Q: What does PBEsol give for the Cu3In (0001) surface in #194 (slab thickness = 6.4 Å)?
A: The electronic density of states near the Fermi level (within about 0.2 eV) is 0.409 states/eV per atom.

Q: What does r2SCAN give for the CaNbBi2O8 (010) surface in #65 (slab thickness = 10.7 Å)?
A: The electronic density of states near the Fermi level (within about 0.2 eV) is 0.154 states/eV per atom.

Task: estimate the vdW-DF-cx result for TiNb in P4/mmm.
Answer: electronic density of states near the Fermi level (within about 0.2 eV) 1.513 states/eV per atom and mean carrier speed at the Fermi energy 4.072 10⁵ m/s

Q: What does HISS+SOC give for dihafnium nitride in #58?
A: The electronic density of states near the Fermi level (within about 0.2 eV) is 0.307 states/eV per atom.